DFT results

Within HSE06-D3(BJ)//r2SCAN+rVV10, the etch step (*O)3Si(OCH3) + HF(g) + H2O(g) → (*O)3SiF + CH3OH(g) + H2O(g) (HF replacing OCH3, with H2O as the proton's relay) on α-cristobalite SiO2(101) with 4.9 OCH3 per nm² (1.63 nm² cell) (remark: not checked against measurements) is found to have a co-adsorption energy of both molecules before reaction (negative if bound) of -1.10 eV, a reaction energy (from the separated reactants to the separated products) of -0.13 eV, a reaction energy (from the separated reactants to the separated products, at the best site found) of -0.25 eV, a reaction energy (from the separated reactants to the adsorbed products, before desorption) of -0.24 eV and a desorption energy of both gaseous products of 0.11 eV.